Compound  Space group  Case  Method  Remark  Result
ZrIn₂Ga(100) slab  I4/mmm  8.2 Å film  HSE06  -  density of states within about 0.2 eV of the Fermi level 0.632 states/eV per atom
Rh2AgSn2  -  (100) film, about 11 Å thick (on the ordered crystal's own axes), with Pd for the outermost Rh  PBEsol  -  density of states within about 0.2 eV of the Fermi level 0.507 states/eV per atom
Ta₈Ru  I4/mmm  -  BEEF-vdW  -  density of states within about 0.2 eV of the Fermi level 0.987 states/eV per atom
AgCuSn(100) slab  I4/mmm  4.1 Å film  BEEF-vdW  doubtful: the cells may differ in a second way, such as a distortion that only some of them made, so their differences needn't come from the stated change  density of states within about 0.2 eV of the Fermi level 0.501 states/eV per atom
Rh₃In₄(0001) slab  R3̄m  14.5 Å film  HSE06  -  density of states within about 0.2 eV of the Fermi level 0.396 states/eV per atom
CsCl-type VTc  -  -  HSE06  -  density of states within about 0.2 eV of the Fermi level 0.241 states/eV per atom; mean Fermi velocity 7.145 10⁵ m/s
Zr₄NiGa(100) slab  I422  13.3 Å film  HSE06  -  density of states within about 0.2 eV of the Fermi level 0.891 states/eV per atom
HfNbTi2O8  Cmmm  (100) surface, 9.9 Å film  HSE06  -  density of states within about 0.2 eV of the Fermi level 0.084 states/eV per atom; spin polarisation near the Fermi level 96.02 %; largest spin moment on one atom 0.746 μB
V₅Mo₇(100) slab  C2/m  19.4 Å film  r2SCAN  -  density of states within about 0.2 eV of the Fermi level 0.703 states/eV per atom
D019 Co3Pt  P63/mmc  -  r2SCAN  -  density of states within about 0.2 eV of the Fermi level 0.560 states/eV per atom; spin polarisation near the Fermi level -53.45 %; largest spin moment on one atom 2.019 μB
HfTiCu  -  film with its surfaces parallel to the (110) planes, about 11 Å thick  PBEsol  -  density of states within about 0.2 eV of the Fermi level 1.098 states/eV per atom
Mg₂Ti₄CN(112̄0) slab  P3̄m1  4.6 Å film  PBEsol  -  density of states within about 0.2 eV of the Fermi level 1.019 states/eV per atom
Nb2Ru3In  P4/mmm  -  WC  -  density of states within about 0.2 eV of the Fermi level 0.844 states/eV per atom
TaNbWSi₆(010) slab  Fmm2  8.0 Å film  PBEsol  doubtful  density of states within about 0.2 eV of the Fermi level 0.511 states/eV per atom
Ti₄MnIr  -  film with its surfaces parallel to the (110) planes, about 8 Å thick, with Pt for the outermost Ir  PBEsol  -  density of states within about 0.2 eV of the Fermi level 1.022 states/eV per atom
HfZrNbS₆  P312  -  HSEsol  -  density of states within about 0.2 eV of the Fermi level 0.389 states/eV per atom
Ru3PtGeSi3  -  (110) film, about 11 Å thick, with Pb for the outermost Si  EV93  doubtful  density of states within about 0.2 eV of the Fermi level 0.375 states/eV per atom
Pd₃NiSe₈  C2/m  free-standing 2D crystal, 2 layers  rVV10  -  density of states within about 0.2 eV of the Fermi level 0.486 states/eV per atom
HoAgTe2  P-421m  -  PBEsol  -  density of states within about 0.2 eV of the Fermi level 1.237 states/eV per atom; spin polarisation near the Fermi level -84.44 %; largest spin moment on one atom 3.668 μB
NdRh₂B₂C  I4/mmm  -  rMS-RPBEl  -  density of states within about 0.2 eV of the Fermi level 0.531 states/eV per atom; spin polarisation near the Fermi level 43.13 %; largest spin moment on one atom 2.695 μB
MnGaSn  -  film with its surfaces parallel to the (001) planes, about 12 Å thick, with Ge for the outermost Sn  HSE06  -  density of states within about 0.2 eV of the Fermi level 0.318 states/eV per atom; spin polarisation near the Fermi level -22.91 %; largest spin moment on one atom 3.868 μB
dinickel boride(111) slab  Fm3̄m  8.3 Å film  r2SCAN  -  density of states within about 0.2 eV of the Fermi level 0.367 states/eV per atom
Ti₂WGe₂  P4/mbm  -  r²SCAN+SOC  -  density of states within about 0.2 eV of the Fermi level 0.323 states/eV per atom
CoNbGe₂(100) slab  P4/nmm  12.9 Å film  HSE03  -  density of states within about 0.2 eV of the Fermi level 0.375 states/eV per atom
dihafnium sulfide  P3̄m1  -  optB88-vdW  -  density of states within about 0.2 eV of the Fermi level 0.276 states/eV per atom; mean Fermi velocity 4.900 10⁵ m/s
In₃AsSb₂(100) slab  Cmc2₁  8.7 Å film  WC  -  density of states within about 0.2 eV of the Fermi level 0.353 states/eV per atom
hcp barium  P6₃/mmc  -  MS-PBEl  -  density of states within about 0.2 eV of the Fermi level 1.703 states/eV per atom; mean Fermi velocity 2.452 10⁵ m/s
scandium monosilicide(001) slab  Pnma  5.3 Å film  PBEsol  -  density of states within about 0.2 eV of the Fermi level 1.147 states/eV per atom
Zn₃In  Cmcm  -  HSE12  -  density of states within about 0.2 eV of the Fermi level 0.215 states/eV per atom
NbW₂Mo(110) slab  F4̄3m  6.7 Å film  PBEsol  -  density of states within about 0.2 eV of the Fermi level 1.031 states/eV per atom
Pt₃Ag₂  -  film with its surfaces parallel to the (0001) planes, about 12 Å thick, with Cu for the outermost Pt  PBEsol  -  density of states within about 0.2 eV of the Fermi level 0.336 states/eV per atom
Ti₂NiAu  P4mm  -  HSE06  -  density of states within about 0.2 eV of the Fermi level 0.484 states/eV per atom; mean Fermi velocity 4.164 10⁵ m/s